{"formula": "Hf5Pd3", "sg": "P4/mmm", "xc": "hybrid DFT (HSE06)", "computed electronic band gap [eV]": 0.0}
{"formula": "CaMnSb2", "sg": "P4/nmm", "xc": "DFT-PBEsol", "remark": "not the ground state", "near-Fermi-level density of states (DOS, window half-width ≈ 0.2 eV) [states/eV per atom]": 0.647, "spin polarization ratio near the Fermi energy [%]": -6.50, "largest local magnetic moment (spin contribution) [μB]": 3.138}
{"formula": "AgAl", "sg": "P2_1/m", "case": "(001) slab, thickness t = 6.6 Å", "xc": "HSEsol", "remark": "doubtful: it includes the strain energy of another functional's geometry", "specific surface energy [J/m2]": 1.0}
{"formula": "InAsS3", "case": "Ti incorporated on the As sublattice (TiAs) in a sheet, 1 out of 4", "xc": "DFT (r2SCAN)", "remark": "doubtful", "VBM depth below vacuum [eV]": 5.7}
{"formula": "Sc4CoCu3", "sg": "P4/mmm", "xc": "SevenNet-l3i5 (machine-learned potential)", "cell volume per atom [Å³ per atom]": 17}
{"formula": "In3Al2P3Sb2", "sg": "Cm", "case": "(010) surface, 8.4 Å film", "xc": "HSEsol", "computed Eg (direct) [eV]": 1.882}
{"formula": "Hf3Te2", "sg": "I4/mmm", "case": "2D sheet, 1 monolayer", "xc": "vdW-DF3-opt2", "work function [eV]": 4.3}
{"formula": "KEuPdO3", "sg": "C2/m", "xc": "HISS", "largest local magnetic moment (spin contribution) [μB]": 5.950}
{"formula": "BaPtGa2", "sg": "R-3m", "case": "(11-20) slab, thickness t = 6.4 Å", "xc": "hybrid DFT (HSE06)", "computed electronic band gap [eV]": 0.0}
{"formula": "In8P7As", "sg": "Pmmm", "case": "Ge incorporated on the In sublattice (GeIn) (site 1 of 4), 1 out of 16", "xc": "hybrid DFT (HSE06)", "energy of substitution [eV]": 0.5}
{"formula": "MgNbCo2", "sg": "Fm-3m", "case": "(110) slab, thickness t = 8.4 Å", "xc": "DFT (LDA)", "magnetic moment per atom [Bohr magnetons per atom]": 0.0}
{"formula": "La4SnPb3O4", "sg": "I4mm", "xc": "DFT (r2SCAN)", "bulk modulus K [GPa]": 62}
{"formula": "Ti6InGaO2", "sg": "Amm2", "xc": "DFT-PBEsol", "cell volume per atom [Å³ per atom]": 14}
{"formula": "Ag6BiAsO8", "sg": "R3", "xc": "HSEsol", "computed electronic band gap [eV]": 0.0}
{"formula": "ε-FeSi-type NiSi", "case": "C incorporated on the Si sublattice (CSi), 1 out of 16", "xc": "SG4", "near-Fermi-level density of states (DOS, window half-width ≈ 0.4 eV) [states/eV per atom]": 0.340}
{"formula": "B2 VRu", "sg": "Pm-3m", "case": "Re substituting for V, 1 in 16", "xc": "r2SCAN+D3(BJ)-ATM", "near-Fermi-level density of states (DOS, window half-width ≈ 0.4 eV) [states/eV per atom]": 1.196}